Computed values

| formula | space group | system | functional | bulk modulus [GPa] |
|---|---|---|---|---|
| InGaAs2 | P-4m2, tetragonal | in the unit cell of InGaP2 | PBE | 92 |